Computed values

With DFT (LDA), we obtain for a free-standing 2D crystal of Si2Se an electron work function of 4.63 eV.
With rev-vdW-DF2, we obtain for the (11-20) facet of Ga2CuPt4La (space group R-3m) (film thickness 6.4 Å) an electron work function of 4.59 eV.
Calculations on a (001)-oriented film of Al3Ga2Zr (approximately 12 Å thick, indexed in the ordered unit cell, with Zn on the outermost Al sites) with DFT (PBEsol) yield an electron work function of 4.42 eV.
With DFT (r2SCAN), we obtain for the (110) facet of MoW2Ge2Si4 (space group I4mm) (film thickness 6.9 Å) an electron work function of 4.30 eV.
With DFT (PBEsol), we obtain for the (100) surface of PdCuGa (space group I4mm) (4.6 Å film) an electron work function of 4.67 eV.
With HISS, we obtain for the (110) surface of NbAu2Zn3 (space group P4/mmm) (8.1 Å film) an electron work function of 4.43 eV.
Calculations on the (100) surface of Mn2B (space group I4/mcm) (7.5 Å film) with DFT (PBEsol) (remark: doubtful) yield an electron work function of 3.72 eV.
With rVV10, we obtain for a sheet of MnGeTe3 (space group R-3) (1 layer) an electron work function of 4.65 eV.